First-principles data

| compound | space group | case | functional | result |
|---|---|---|---|---|
| ordered Hf0.5Zr0.5Se2 | #166 | - | PBEsol | density of states N(E) averaged over approximately EF ± 0.2 eV 0.346 states/eV per atom |
| lanthanum yttrium oxide (LaYO3) | #156 | under 5 GPa | CHGNet 0.3.0+D3(BJ) (machine-learned potential) | cell volume per atom 14 A^3/atom |